GeO2SiSr6 in Pmn2_1, #31
functional: LAK
remark: doubtful: it includes the strain energy of another functional's geometry
energy of mixing from Sr3SiO and Sr3GeO in the Pnma structure: 0.140 meV/atom